First-principles data

Formula	Space group	Case	Functional	Calculated energy band gap [eV]
Pt6AlGa	R-3m	2 + 2 superlattice	r²SCAN	0.00
orthorhombic ordered Ba0.5Ca0.5CuAs0.5Sb0.5	#51	superlattice with a 1 + 1 repeat	HSE06	0.26
tetragonal MoWB	#127	superlattice with a 1 + 1 repeat	rMGGAC	0.00
monoclinic Sn2CdGeSeSTe2	#6	superlattice with a 2 + 2 repeat	HSE06	0.00